Computed values

Mo(110)/a-Al₂O₃/Mo(110) (+6.2 O/nm²), Al atom (bonded to 4 O at 1.76 to 2.04 Å and 1 N at 1.85 Å; bonded to the added N; 2.6 Å into the amorphous Al2O3 from the electrode's outer plane) at N on O's site (1.0 Å outside the electrode's outer plane) in a stack by PBEsol ΔSCF on r2SCAN geometries (remark: atoms' shifts narrowly missed their lab check; one small model of the interface; the stack has a lower, rebuilt form; includes a wider rearrangement of the stack; atoms move off their sites; the oxide's binding energies are probably too high) → Al 2p XPS peak position in binding energy (E_F = 0, calibrated to one measured peak) 74.22 eV